DFT results

Crystal	Space group	System	Method	Result
InVCl₄ (indium vanadium chloride)	C2/c, No. 15	-	r2SCAN with spin–orbit coupling	magnetic anisotropy constant 0.0035 MJ/m³; magnetic anisotropy energy 0.0034 meV per magnetic atom
Ba₃Mg₂Sb₄ (barium magnesium antimonide)	C2/m, No. 12	holes in the valence band	HSE06 with spin–orbit coupling	highest power factor over relaxation time (900 K) 8.4 ×10¹⁰ W/(m K² s)